First-principles data

HSE06 run on GdO16PaZr6 [No. 119] finished: HSE06 Raman efficiency of the most intense line above 50 cm⁻¹ = 159.8 10⁻⁹ per cm and steradian, HSE06-calculated total Raman efficiency S_tot for shifts above 50 cm⁻¹ without LO lines = 803.4 10⁻⁹ per cm and steradian, fraction of the total integrated Raman intensity in the strongest peak (HSE06) = 20 %, highest Γ-point phonon frequency without LO–TO splitting (HSE06) = 732 cm⁻¹